Computed values

When the Si atom jump along Si(1+)–O–Si(4+) (across 8, θ(Si–O–Si) = 135°) in Si(110)/SiO2 interface model A at a strain of -0.1% is calculated with PET-MAD (a learned potential), the formation energy referenced to the atom in crystalline Si is 2.57 eV and the reaction energy of the hop is 1.58 eV.
When carbon diffusion via Si¹⁺–Si¹⁺–O in model D of the Si(110)/SiO2 interface (entry 20, d(Si–Si) = 2.33 Å, ∠Si–O–Si = 130°) at an applied strain of -5.0% is calculated with HSE06 (CP2K, on a learned potential's structure), the formation energy referenced to the atom in crystalline Si is 2.09 eV and the E_mig is 2.28 eV.
When Ge hopping along Si⁰-Si¹⁺-O at a Si(110)/SiO2 interface, model G (entry 50: Si-Si 2.38 Å, Si-O-Si 150°) at -4.0% strain is calculated with PET-MAD (a learned potential), the formation energy referenced to the atom in crystalline Si is 3.60 eV and the reaction energy of the hop is -0.826 eV.
When sulfur diffusion along the Si²⁺–O–Si⁴⁺ bridge (across site 15, ∠Si–O–Si = 142°) in Si(001)/SiO2 interface model A strained by +6.0% is calculated with PET-MAD (a learned potential), the formation energy referenced to the atom in crystalline Si is 0.748 eV and the E_mig is 1.33 eV.
We ran PET-MAD (a learned potential) on P hopping along Si²⁺-O-Si³⁺ at a thick Si(001)/SiO2 interface, model D (across 23: Si-O-Si 155°) at +0.5% strain and found that its formation energy referenced to the atom in crystalline Si is 3.44 eV and its reaction energy of the hop is -0.217 eV.
We ran PET-MAD (a learned potential) on the Si hop along O–Sn_Si–O at Si(110)/SiO2 (model B, site 9, Sn at the Si⁴⁺ position, θ(Si–O–Si) = 130°, 122°) and found that its formation energy referenced to the atom in crystalline Si is 2.05 eV and its reaction energy of the hop is -1.75 eV.